Computed values

Compound, Symmetry, Case, Method, Remark, net spin magnetic moment per cell [Bohr magnetons]
Nb6FeSn, Pm-3, "Al substituting for Fe, 1 in 4", r²SCAN, doubtful, 3.528